## surface reaction CH2CH(CH)O_ads → CHCH(CH)O_ads + H_ads on single-crystal Rh(100)
RPBE//rev-vdW-DF2 results
remark: not checked against measurements
reaction energy with each species adsorbed separately: 0.21 eV